compound, symmetry, functional, remark, result
KPtPaTe3, Cmcm, r2SCAN+rVV10 shifted to the HSE06 gap, -, "long-wavelength refractive index 3.27; high-frequency dielectric constant 10.7; optical constant n at 589 nm 3.06; Δn(λ → ∞) 0.695; double refraction for 589 nm light 0.748; E_onset (direct absorption, α = 1/μm) 1.17 eV"
CsSeO2Cl, P2_1/m, DFT (r2SCAN), -, electron effective mass along [100] 0.25 m0; effective electron mass in the b direction 6.0 m0; out-of-plane (⊥ ab) electron effective mass m* 38 m0
Nb4AuC2Se, P-6m2, DFT (r2SCAN), -, C11 291 GPa; C12 69.1 GPa; C13 173 GPa; C33 303 GPa; C44 92.3 GPa
Ho2CuB8O16, Pbam, r2SCAN+U, -, average Bader charge of Ho 2.32 e; average Bader charge of Cu 1.30 e; average Bader charge of B 2.44 e; average Bader charge of O -1.59 e
CaYb(CN2)I2, Cm, r2SCAN+rVV10 shifted to the HSE06 gap, -, "refractive index (589 nm, 19° from c) 1.90; real part of the refractive index for E ∥ b at 589 nm 1.95; index of refraction at 589 nm along a principal axis tilted 13° from a 2.15"
La2RhAgIn, P2_1/m, DFT (r2SCAN), -, absorptive part ε2 of the interband dielectric function averaged from 800 to 2500 nm 38
Pd14AgBi, P4/mmm, DFT (r2SCAN), -, interband contribution to ε2 at 0.5 eV 136; interband contribution to ε2 at 0.75 eV 76; interband contribution to ε2 at 1 eV 50; interband contribution to ε2 at 1.25 eV 39; interband contribution to ε2 at 1.5 eV 31; interband contribution to ε2 at 2 eV 19
In12Ga4Rh2O15, Pmn2_1, DFT (r2SCAN), -, electron band mass 0.71 m0
ScCu, Cmcm, DFT (r2SCAN), -, nearest-neighbour Cu–Cu distance 2.62 Å; nearest-neighbour Sc–Cu distance 2.71 Å
Na5Cm4Si4O17, I-4, DFT (r2SCAN), -, Cm magnetic moment 6.28 μ_B
AcCmV2O8, I-4m2, r2SCAN shifted to the HSE06 gap, -, long-wavelength refractive index 2.00; high-frequency dielectric constant 4.01; optical constant n at 589 nm 2.05; Δn(λ → ∞) 0.148; double refraction for 589 nm light 0.160; Abbe number Vd 30
Rb3DyTa2O8, P-3m1, DFT (r2SCAN), -, valence-band hole effective mass within the ab plane 4.8 m0; c-axis hole effective mass 4.2 m0
SrLa3Au4, P4/mmm, DFT (r2SCAN), -, Sr 4d partial density of states at the Fermi level per eV per Sr atom 0.58; La 5d partial density of states at the Fermi level per eV per La atom 0.98; La 4f partial density of states at the Fermi level per eV per La atom 0.15; Au 5d partial density of states at the Fermi level per eV per Au atom 0.097
ScMg2HfPd4, R-3m, DFT (r2SCAN), -, DOS at the Fermi level 0.60 per eV per atom
Ag3RhCl8, C222, hybrid DFT (HSE06), -, calculated E_gap 0.0 eV
TbWN3, P2_1/m, hybrid DFT (HSE06), 4f levels left out, calculated E_gap 2.8 eV